Simulation summary

We ran r2SCAN on Y3Rh2Ga [#123] and found that its bandwidth of hyperbolic dispersion is 0.00 eV and its mean ε2 over 800–2500 nm (interband only, no Drude term) is 38.

We ran r2SCAN on La2Au4ZnAl3 [#115] and found that its bandwidth of hyperbolic dispersion is 0.00 eV and its mean ε2 over 800–2500 nm (interband only, no Drude term) is 36.